{"formula": "amorphous InGaZnO4 generated with a cooling rate of 270 K/ps", "case": "Zn atom (bonded to 5 O at 1.93 to 2.27 Å), quenched structure 4, no defects", "xc": "DFT (r2SCAN)", "remark": "such values missed their lab check; a learned potential made the glass", "⁶⁷Zn quadrupole coupling C_Q (eQV_zz/h) [MHz]": 23.9, "quadrupolar asymmetry": 0.13}
{"formula": "amorphous 2:1:3 indium-gallium-zinc oxide", "case": "O atom (bonded to 2 In and 2 Ga; 2.54 Å from the defect) at interstitial H (charge -1; as a hydroxyl; nearest metals Zn at 2.4 Å, Ga at 2.5 Å, In at 2.7 Å, In at 2.7 Å and In at 2.7 Å)", "xc": "DFT (r2SCAN)", "remark": "such values missed their lab check; a learned potential made the glass; metals trap two of the electrons, and in HSE06 such forms are almost never as stable as charge +1; includes a lasting rearrangement of the glass", "¹⁷O quadrupolar coupling constant C_Q [MHz]": 1.83, "quadrupolar asymmetry": 0.63}
{"formula": "α-cristobalite SiO2(101) with 2.4 -OSi(CH3)3 nm⁻² and 2.4 OH nm⁻²", "case": "etch step (*O)Si(CH3)3 + HF(g) → (*O)SiF(CH3)2 + CH4(g) (HF replacing CH3), 1.63 nm² supercell", "xc": "RPBE//r2SCAN+rVV10", "remark": "not checked against measurements; a better way to the gas may need less", "energy of the desorbed gaseous product relative to its adsorbed state [eV]": -0.12}
{"formula": "MgCl2(10-14)", "case": "reaction Mg* + TMEDA(g) → Mg(TMEDA)* (TMEDA = tetramethylethylenediamine) at a top Mg atom (originally bonded to 5 Cl), 1.56 nm² cell", "xc": "HSE06-D3(BJ)//r2SCAN+rVV10", "remark": "not checked against measurements", "ligand-uptake reaction energy [eV]": -1.62}
{"formula": "Si0.5Ge0.5(100)-(2×1), with one H on each dimer atom", "case": "band of the bend of GeH bonded to three Si (mixed with the bend of GeH bonded to Ge and two Si; 2 modes per cell) at the reacting site before the step Si-H* + MoO2Cl2 → Si-MoO2Cl* + HCl, 1.2 nm² cell", "xc": "r2SCAN+rVV10", "remark": "one random arrangement of the alloy", "lowest harmonic frequency in the band [cm-1]": 559, "position of the band's highest-lying mode in the harmonic approximation [cm-1]": 573}
{"formula": "wurtzite AlN with Lu on 8.33% of the cation sites", "case": "(0001) film at +2% biaxial strain, one quasi-random Al44Lu4N48 cell", "xc": "DFT-PBEsol", "remark": "not checked against measurements", "c-axis longitudinal speed of sound under open-circuit conditions [km s⁻¹]": 8.75}
{"formula": "MoF dissociation step (MoF(a) → Mo(a) + F(a)) on Mo(110) with an existing carbon adlayer of 8.9 atoms/nm²", "case": "supercell area of 1.12 nm²", "xc": "RPBE//rev-vdW-DF2", "remark": "this method puts whole depositions too far uphill; the surface itself rearranges; the layer rearranges into a higher form than its reference, and a lower one may exist; the layer rearranges into a lower form than its reference; the layer has a lower arrangement that the search missed; may include a further rebuilding of the surface", "reaction energy at infinite separation of the adsorbed species [eV]": -0.40}
{"formula": "CuCl (110) surface", "case": "ligand transfer Cl* + CF3COOH → CF3COO* + HCl, which hands CF3COO to a top Cu atom (originally bonded to 3 Cl), 1.60 nm² supercell", "xc": "ωB97M-V//r2SCAN+rVV10", "remark": "not checked against measurements; the whole slab distorted, so it may not be the real surface", "adsorption energy before reaction (negative if bound) [eV]": -0.68, "net reaction energy including product desorption, relative to the separated reactants, for the lowest-energy surface form found [eV]": 0.87}